Simulation summary

amorphous SiO₂ surface model (OH coverage = 4.1 nm⁻²), band of the bend of CH bonded to two C and Hf (the 6th highest in wavenumber of 6 such; 3 modes per cell) at the reacting site after the step O-H* + (O)2Hf(C5H5)(NMe2)* → (O)3Hf(C5H5)* + HNMe2 (earlier: HfCp(NMe2)3 binds at O-H and loses NMe2 as HNMe2, then the grafted group loses NMe2 as HNMe2 to another O-H), 1.5 nm² per periodic cell | rev-vdW-DF2 (remark: not checked against measurements; one small patch, and a learned potential made the glass; the product may have lower forms) | I_IR per cell (E ⊥ surface): 110 km/mol